First-principles data

compound	space group	functional	average Cr-site bond length (4 nearest neighbors) [Å]
Ag₆GeCrS₈	Pm, monoclinic	PBEsol	2.102